Calculated properties

crystal & space group & system & measured & method & remark & result \\
\hline
FeIr2Ni8(100) slab & C2/m & slab thickness = 12.3 Å & - & r²SCAN & - & specific surface energy 2.92 J/m^2 \\
HfSnS4 & P3m1 & La substituting for Hf (site 1 of 2), 1 in 6 & - & r²SCAN+rVV10 & - & ΔE_sub 0.80 eV \\
Ga2STe2 & Imm2 & (100) surface, 6.2 Å film & - & HSEsol+SOC & - & E_vac − E_CBM 3.85 eV \\
MgBi4O8 & P-1 & - & - & DSH & - & calculated widest DOS gap near the Fermi level EF 2.200 eV; calculated E_LUMO − E_HOMO 2.200 eV \\
CaMg2S3 & P-3m1 & - & - & GGA-PBEsol & - & direction-averaged hole mass mh (harmonic mean) 0.505 m0; modulus of rigidity (Hill average) 47.03 GPa; Hill-averaged Young's modulus 115.8 GPa; elastic stiffness coefficient c11 131.6 GPa; elastic stiffness coefficient c12 41.02 GPa \\
HfSnTaSe6 & R3 & - & - & r²SCAN+D3(BJ) & - & heat of formation -0.93 eV per atom \\
TiMoN & P4/nmm & - & - & GGA-PBEsol & - & DOS within ~0.4 eV of EF 0.572 states/eV per atom \\
Bi3Sb2Te2(110) slab & C2/m & slab thickness = 8.5 Å & - & r²SCAN & - & DOS within ~0.2 eV of EF 0.340 states/eV per atom \\
Mg3V2O8 & R-3m & Nb substituting for V, 1 in 4 & - & r²SCAN & - & ΔE_sub -0.66 eV \\
Ti3CrN4 & R-3m & - & - & PET-OMat-S (machine-learned potential) & - & heat of formation -1.45 eV per atom \\
La13Zn2 & P-1 & Cd at the Zn position, substitution level 1/4 & - & HSE & - & DOS within ~0.4 eV of EF 1.067 states/eV per atom \\
reidite (zirconium silicate) & I41/a & - & ZrSiO4 (body-centred tetragonal, I41/amd): band gap 6.5 eV (approximate) & HSE & - & calculated widest DOS gap near the Fermi level EF 6.051 eV; calculated E_LUMO − E_HOMO 6.051 eV \\
Cs2CuBrCl6(100) slab & I4/mmm & slab thickness = 7.5 Å & - & HSE & - & IP 7.52 eV \\
Sr2PtH6 & Cmce & (110) surface, 5.1 Å film & - & GGA-PBEsol & - & IP 4.14 eV \\
Ag2GeS2Te(100) slab & Imm2 & slab thickness = 8.3 Å & - & r²SCAN & - & specific surface energy 0.28 J/m^2 \\
Cu4Al & - & (110)-oriented film, film thickness ~12 Å, {210}-oriented with respect to the parent cubic axes, Pt in place of the outermost Cu & - & GGA-PBEsol & - & work function 4.91 eV \\
NbCoGe & Pnma & - & - & HSE & - & DOS within ~0.4 eV of EF 0.284 states/eV per atom \\
dittmarite-type KH2MnPO5(100) slab & - & slab thickness = 8.5 Å & - & r²SCAN+SOC & not the ground state & specific surface energy 0.57 J/m^2 \\
KRhTe2 & R-3m & neutral Te antisite on the Rh site, 28-atom supercell, referenced to the pure elements & - & GGA-PBEsol & - & ΔEf 1.93 eV \\
NaLi2LaP2 & P-3m1 & - & - & r²SCAN+SOC & - & direction-averaged hole mass mh (harmonic mean) 0.497 m0 \\
strontium orthostannate & P42/ncm & Ge at the Sn position, substitution level 1/4 & - & r²SCAN & doubtful: this method may have relaxed the cell to another structure than the given one & ΔE_sub 0.04 eV \\
ordered In0.2Ga0.8As0.4Sb0.6(100) slab & I-4m2 & slab thickness = 4.3 Å & - & r²SCAN & - & E_vac − E_CBM 4.04 eV \\
FeGaAl(100) slab & I4mm & slab thickness = 12.1 Å & - & MGGAC & - & magnetization M 0.60 μB/atom \\
ScAl2Si & P4/mmm & In at the Al position, substitution level 1/16 & - & LDA & - & DOS within ~0.4 eV of EF 0.400 states/eV per atom \\